First-principles data

C3Nb4V2 (P-3m1)
functional: PBE
V/N: 13.1 Å^3/atom

MnS2 (Fd-3m), without spin polarization
functional: r2SCAN+rVV10
DOS near EF (about ±0.4 eV): 1.349 states/eV per atom